{"compound": "Ti₃Co₂Au₃", "space_group": "P6̄2m", "system": "under +1.12% shear between [112̄0] and [0001]", "method": "r2SCAN", "mean distance to the nearest neighbour [Å]": 2.571, "shortest distance from Ti to its first shell of neighbours [Å]": 2.510, "longest distance from Ti to its first shell of neighbours [Å]": 2.952}
{"compound": "Sc₂O₂Se", "space_group": "P3̄m1", "system": "cell parameters taken from Tm₂O₂Se", "method": "PBEsol", "mean distance to the nearest neighbour [Å]": 2.308, "mean distance from the Sc site to its 4 nearest neighbours [Å]": 2.197}
{"compound": "HfSSe", "space_group": "P6₃mc", "system": "cell parameters taken from ReSSe", "method": "rev-vdW-DF2", "mean distance to the nearest neighbour [Å]": 2.525, "mean distance from the Hf site to its 6 nearest neighbours [Å]": 2.563}
{"compound": "NbSeSH", "space_group": "R3m", "system": "-4.5% [112̄0] uniaxial strain, lateral dimensions fixed", "method": "HSE06+D3", "mean distance to the nearest neighbour [Å]": 2.184, "shortest distance from S to its first shell of neighbours [Å]": 2.464, "longest distance from S to its first shell of neighbours [Å]": 2.581}
{"compound": "TiPt2S2Se4", "space_group": "Cm", "system": "+3% shear strain between [100] and [010]", "method": "HSE06+D3", "mean distance to the nearest neighbour [Å]": 2.415, "shortest distance from S to its first shell of neighbours [Å]": 2.317, "longest distance from S to its first shell of neighbours [Å]": 2.468}
{"compound": "Ti₅Hf", "space_group": "Amm2", "system": "cell parameters taken from Ti₅Ta", "method": "r2SCAN", "mean distance to the nearest neighbour [Å]": 2.853, "mean distance from the Hf site to its 12 nearest neighbours [Å]": 2.937}
{"compound": "Co₂B", "space_group": "I4/mcm", "system": "(001) biaxial strain, ε∥ = +2.4%, ε⊥ = 0", "method": "PBEsol", "mean distance to the nearest neighbour [Å]": 2.124, "shortest distance from B to its first shell of neighbours [Å]": 2.087, "longest distance from B to its first shell of neighbours [Å]": 2.143}
{"compound": "Ga₃AlP₂As₂", "space_group": "Fmm2", "system": "(100) biaxial strain, ε∥ = +1.5%, ε⊥ = 0", "method": "HSE06", "mean distance to the nearest neighbour [Å]": 2.418, "shortest distance from P to its first shell of neighbours [Å]": 2.403, "longest distance from P to its first shell of neighbours [Å]": 2.416}